Calculations on C₂I (No. 13) with r²SCAN+rVV10 yield a magnetic moment per atom of 0.00 μB/atom.
Calculations on Bi₂O₃ (bismuth sesquioxide) (No. 36) with DFT-r2SCAN yield a magnetic moment per atom of 0.00 μB/atom.
With r²SCAN+U, we obtain for MnV4O5 (P21/m) a magnetic moment per atom of 0.00 μB/atom.
With r²SCAN+rVV10, we obtain for ordered Sn₀.₅Ge₀.₅Se (No. 26) a magnetic moment per atom of 0.00 μB/atom.
Calculations on FeO₂Tl (No. 166) with DFT-r2SCAN yield a magnetic moment per atom of 0.00 μB/atom.
With r²SCAN+rVV10, we obtain for monoclinic lutetium sesquioxide (No. 12) a magnetic moment per atom of 0.00 μB/atom.
With DFT-r2SCAN, we obtain for BiNbO₆Si (No. 149) a magnetic moment per atom of 0.00 μB/atom.
With r²SCAN+rVV10, we obtain for Cs₂HgPt (No. 164) a magnetic moment per atom of 0.00 μB/atom.
Calculations on LiMnN₂ (No. 122) with DFT-r2SCAN yield a magnetic moment per atom of 0.00 μB/atom.
Calculations on Mn₂Na₃O₅ (No. 1) with r²SCAN+U yield a magnetic moment per atom of 0.70 μB/atom.
With r²SCAN+rVV10, we obtain for H₃O₇PU (No. 7) a magnetic moment per atom of 0.00 μB/atom.
Calculations on BiGe₂La₂ (No. 127) with DFT-r2SCAN yield a magnetic moment per atom of 0.00 μB/atom.
Calculations on TiCl3 (Pnma) with DFT-PBE yield a magnetic moment per atom of 0.25 μB/atom.
Calculations on Na2Ca3V2F12 (Cm) with r²SCAN+U yield a magnetic moment per atom of 0.00 μB/atom.
Calculations on Hf₃Ni₂Sn₃ (No. 63) with DFT-PBE yield a magnetic moment per atom of 0.00 μB/atom.
With DFT-r2SCAN, we obtain for ZrPtSn (Pnma) a magnetic moment per atom of 0.00 μB/atom.
Calculations on GdSi2 (I41/amd) with DFT-r2SCAN yield a magnetic moment per atom of 0.00 μB/atom.
With r²SCAN+rVV10, we obtain for orthorhombic germanium(II) sulfide a magnetic moment per atom of 0.00 μB/atom.
With DFT-r2SCAN, we obtain for AuKSe₂ (No. 47) a magnetic moment per atom of 0.00 μB/atom.
With DFT-r2SCAN, we obtain for Li4Ti3Cl8 (R3m) a magnetic moment per atom of 0.00 μB/atom.
With DFT-HSE06, we obtain for BaFe₂O₅Sm (No. 123) (remark: 4f moments left out) a magnetic moment per atom of 0.00 μB/atom.
With DFT-HSE06, we obtain for C₂CaCdO₆ (No. 174) a magnetic moment per atom of 0.00 μB/atom.
Calculations on Cs₁₃Fe₄O₁₇ (No. 79) with r²SCAN+U yield a magnetic moment per atom of 0.32 μB/atom.
Calculations on BaMnO₃ (barium manganese trioxide) (No. 187) with DFT-r2SCAN yield a magnetic moment per atom of 0.00 μB/atom.
With DFT-PBE, we obtain for Ta2CrCo3Sb3 (Imm2) a magnetic moment per atom of 0.44 μB/atom.
With DFT-r2SCAN, we obtain for BPt₃Zr₅ (No. 193) a magnetic moment per atom of 0.00 μB/atom.
With DFT-r2SCAN, we obtain for CsAlO₂ (caesium aluminate) (No. 64) a magnetic moment per atom of 0.00 μB/atom.
Calculations on K3Mn2P2F (Imm2) with DFT-r2SCAN yield a magnetic moment per atom of 0.00 μB/atom.
With r²SCAN+U, we obtain for CrGaO₆W (No. 60) a magnetic moment per atom of 0.00 μB/atom.
Calculations on B₃CsS₅ (No. 113) with DFT-PBE yield a magnetic moment per atom of 0.00 μB/atom.
Calculations on CeNi2Sn2 (I4/mmm) with DFT-r2SCAN yield a magnetic moment per atom of 0.01 μB/atom.
With r²SCAN+U+rVV10, we obtain for WBrCl2 (C2/c) a magnetic moment per atom of 0.00 μB/atom.